First-principles data

Mn2InB2 [Cmmm] was studied in DFT-PBEsol, where its computed E_g equals 0.00 eV.
ordered Si0.25Ge0.75Cl2 [Pm, no. 6] was studied in rVV10, where its computed E_g equals 1.10 eV.
Ga2SiTe [I-42d, no. 122] was studied in DFT-HSE06, where its computed E_g equals 1.46 eV.
Within DFT (LDA), ZrOHI [R-3m] (at 4 GPa) is found to have a computed E_g of 2.12 eV.
LuBrI2 [P21/m, no. 11] was studied in DD-RSH-CAM+SOC, where its computed E_g equals 4.30 eV.
SrAu3 [R-3m, no. 166] (keeping the SrZn3 lattice) was studied in DFT-HSE06, where its computed E_g equals 0.00 eV.
2H-AgAlO2 (+3% [0001] uniaxial strain, lateral dimensions fixed) was studied in HISS, where its computed E_g equals 3.26 eV. When unstrained AgAlO2 (β, cristobalite type) is measured, the band gap is 2.95 eV.
ordered In0.625Ga0.375P [R3m, no. 160] was studied in DFT-PBEsol, where its computed E_g equals 0.59 eV.
Within SG4, Y2ZnGa [Immm, no. 71] is found to have a computed E_g of 0.00 eV.
Within DFT-HSE06, BaNbNO2 [P4mm, no. 99] is found to have a computed E_g of 2.88 eV. As measured, BaNbNO2 (Pm-3m) has an optical gap of 1.82 eV (powder, 298 K, absorption onset, UV-Vis reflectance).
Ga2C [P-3m1, no. 164] was studied in DFT (LDA), where its computed E_g equals 0.00 eV.
ThSi2-type YSi2 was studied in WC, where its computed E_g equals 0.00 eV. In experiments on YSi2 (phase not stated), the band gap is 0 eV (metallic, no gap).
Sr3CaAu4P4 [C2/m] was studied in r2SCAN+SOC, where its computed E_g equals 0.00 eV.
MnSnS4 [P2/m, no. 10] (shear strain of +3% between the [010] and [001] directions) was studied in DFT-HSE06 (remark: doubtful), where its computed E_g equals 0.43 eV.
KBr3 [P-1] was studied in evGW0@r2SCAN, where its computed E_g equals 4.19 eV.
Within B3PW91, CuCd2AlS4 [I-4, no. 82] is found to have a computed E_g of 2.49 eV.
YSi2TaO8 [I-4m2] was studied in r2SCAN+D3(BJ), where its computed E_g equals 3.93 eV.
Ca3VN3 [Cmcm, no. 63] was studied in DFT-PBEsol, where its computed E_g equals 0.57 eV.
Within DFT-HSE06, Fr2BaPbF6 [R3, no. 146] is found to have a computed E_g of 5.99 eV.
Within DFT-HSE06, YCuZnAl [R3m, no. 160] (keeping the CaCuZnAl lattice) is found to have a computed E_g of 0.00 eV.
Within DFT-r2SCAN, Mg2Sn2GeO8 [C2, no. 5] is found to have a computed E_g of 3.29 eV.
Within DFT-HSE06, RhAu [I41/amd, no. 141] is found to have a computed E_g of 0.00 eV.
Within DFT-HSE06, Ag2Al2Se2TeS [P1] (at 6 GPa) is found to have a computed E_g of 2.40 eV.
Ag2InGaSe2Te2 [C2] (+1% biaxial strain in the (001) plane) was studied in DD-PBE0, where its computed E_g equals 0.85 eV.